We ran r2SCAN+rVV10 on HfRu (111)/TaNi2 (110) and found that its ideal work of separation (W_sep) is 4.98 J m-2, its minimum interfacial distance is 2.32 Å and its Φ(film) − Φ(substrate) is -0.759 eV. When Ag2SeO4 (001)/Ba3MgNb2O9 (0001) is calculated with r2SCAN+rVV10, the ideal work of separation (W_sep) is 0.621 J m-2, the minimum interfacial distance is 2.02 Å and the dipole-induced potential shift at the interface is 1.58 eV.